Computed values

rhombohedral Sb2S2Se (space group R-3m)
functional: LDA
volume per atom: 23.6 Å^3/atom

HfTi3Ga4Sb4 (space group I4mm)
functional: OFR2
heat of formation: -0.34 eV per atom